DFT results

Crystal & System & Theory & Result \\
\hline
ligand-exchange pathway from MoF$_{5}$ + AlI$_{3}$ to MoF$_{4}$I + AlFI$_{2}$ in the gas phase & - & ωB97X-D3(BJ) & Mo-I distance (new bond, first product) 2.54 Å; BO_Mayer(Mo–I) of the new bond in product 1 1.31; Hirshfeld charge of Mo in the first product 0.90 e; Al-F bond length in the second product (bond formed by the reaction) 1.64 Å; Mayer bond order of the new Al-F bond in the second product 1.14; Hirshfeld charge on Al in the second product 0.50 e \\
pre-reactive complex for the protonolysis reaction MoO$_{2}$I$_{2}$ + H$_{2}$O$_{2}$ → MoO$_{2}$(OOH)I + HI in the gas phase & S = 0 & ωB97X-D3(BJ) & r(Mo–I) of the scissile bond 2.61 Å; Mayer bond order (MBO) of the Mo–I bond cleaved during the reaction 1.06; r(H–O) of the scissile bond 0.97 Å; Mayer bond order (MBO) of the H–O bond cleaved during the reaction 0.95; Mo–O distance (bond formed in the reaction) 2.56 Å; Mo–O Mayer BO (bond made in the reaction) 0.24 \\